Calculated properties

Compound	Symmetry	System	Method	Largest atomic spin magnetic moment [Bohr magnetons]
CuCr2IO6	#146	-	DFT-PBEsol	2.426
FeAgO4	#82	+1.6% equibiaxial strain in (100), other strain components zero	DFT-HSE06	1.453
GdLiS2	#166	lattice parameters set to GdInS2 values	revPBE0	6.862
VSe (vanadium monoselenide)	#63	uniaxially strained by +1.5% along [010]	LDA+U	2.560